Calculated properties

[r2SCAN+rVV10] Ag2BaTlTe4 (space group I4mm, tetragonal): formation energy = -0.66 eV per atom
[r2SCAN+rVV10, from the Fermi surface] Ac4P3S (space group Cmmm): mean plasma frequency = 3.36 eV
[r2SCAN+U] Ti3Ni3Li4Sb2O16 (space group Cm, monoclinic): density = 4.83 g/cm³, energy above competing phases = 24 meV/atom
[r²SCAN] MgHf3N4 (space group R-3m): shear modulus = 157.2 GPa, Young's modulus = 385 GPa